Calculated properties

| compound | space group | system | method | remark | result |
|---|---|---|---|---|---|
| NbWMo2 | Cmm2 | - | WC | - | density of states within about 0.2 eV of the Fermi energy 0.481 states/eV per atom; average band velocity magnitude at EF 6.903 10⁵ m/s |
| (110)-oriented B19 CdMg surface | - | film thickness 4.1 Å | GGA-PBE | - | density of states within about 0.2 eV of the Fermi energy 0.500 states/eV per atom |
| (100)-oriented orthorhombic PbPdSr4 surface | Pmn21, orthorhombic | film thickness 5.3 Å | r²SCAN | - | density of states within about 0.2 eV of the Fermi energy 0.798 states/eV per atom |
| hexagonal Sn5Ba | P6/mmm, hexagonal | - | GGA-PBEsol | doubtful | density of states within about 0.2 eV of the Fermi energy 0.399 states/eV per atom |
| (010)-oriented orthorhombic PtSi surface | Pnma, orthorhombic | film thickness 10.8 Å | AM05 | - | density of states within about 0.2 eV of the Fermi energy 0.319 states/eV per atom |
| Li | - | (0001)-oriented film, thickness ~10 Å, Ag replacing the outermost Li atoms | GGA-PBEsol | - | density of states within about 0.2 eV of the Fermi energy 0.363 states/eV per atom |
| WVO4 | Cmmm | (100) surface, 6.6 Å film | GGA-PBE | - | density of states within about 0.2 eV of the Fermi energy 0.296 states/eV per atom; spin polarization P close to the Fermi level 48.36 %; maximum local spin moment 1.364 μB |
| (10-10)-oriented C14 Al2Zr surface | - | film thickness 9.2 Å | GGA-PBE | - | density of states within about 0.2 eV of the Fermi energy 0.610 states/eV per atom |
| (100)-oriented tetragonal HfSiTe surface | P4/nmm, tetragonal | film thickness 7.3 Å | WC | doubtful | density of states within about 0.2 eV of the Fermi energy 0.393 states/eV per atom |
| (0001)-oriented hexagonal Co3Si surface | P63/mmc, hexagonal | film thickness 7.8 Å | WC | - | density of states within about 0.2 eV of the Fermi energy 1.604 states/eV per atom |
| (010)-oriented orthorhombic Zr2Hf3C5 surface | Immm, orthorhombic | film thickness 4.6 Å | GGA-PBEsol | doubtful | density of states within about 0.2 eV of the Fermi energy 0.117 states/eV per atom |
| PbSi4Ge5 | I-4m2 | (100) surface, 8.1 Å film | GGA-PBE | doubtful: the cells may differ in a second way, such as a distortion that only some of them made, so their differences needn't come from the stated change | density of states within about 0.2 eV of the Fermi energy 0.224 states/eV per atom |